{"compound": "adsorbate-free Co(0001) surface", "system": "ordered monolayer of the thiol C2H6S (R-SH → RS* + ½ H2, R = ethyl), 5.44 molecules/nm², 2 per cell", "method": "optB88-vdW on rev-vdW-DF2 geometries", "remark": "not checked against measurements; uncertain by about 0.2 μB", "ΔM_spin of the FM slab upon adsorption [μB per molecule]": -0.5}